Simulation summary

In experiments on SiO2 (amorphous), the ionisation energy is 9.4 eV. A (110)-oriented surface of orthorhombic tridymite (SiO2) [C2221, orthorhombic] (4.4 Å film) was studied in PBEsol+D3(BJ), where its valence band maximum below the vacuum level equals 8.35 eV.